Within r2SCAN+rVV10, amorphous (Ta2O5)0.504(SiO2)0.496 (remark: a learned potential made the glass) is found to have a mass density ρ_m of 5.79 g/cm3.
amorphous Ge25Se38Te37 was studied in r2SCAN+rVV10 (remark: a learned potential made the glass), where its dens. equals 4.795 g/cm3, its Young's modulus of elasticity equals 16.446 GPa, its ⟨CN⟩ equals 2.527, its bond length averaged over all bonds equals 2.518 Å and its energy of formation equals -0.077 eV/atom.
amorphous (Ta2O5)0.5(Nb2O5)0.35(La2O3)0.15 was studied in r2SCAN+rVV10 (remark: a learned potential made the glass), where its Cahill minimum lattice thermal conductivity at 300 K equals 0.75 W/(m·K), its Cahill-Pohl minimum thermal conductivity at high temperature equals 0.81 W/(m·K), its longitudinal acoustic velocity equals 4.07 km s⁻¹ and its transverse sound velocity equals 2.23 km s⁻¹.
amorphous Ta74Mg19Al7 oxide was studied in r2SCAN+rVV10 (remark: a learned potential made the glass; this method failed its lab check; its conductivities tend to be low), where its harmonic Allen-Feldman heat conductivity at 300 K equals 0.728 W/(m·K) and its thermal diffusivity at 300 K equals 0.312 mm²/s.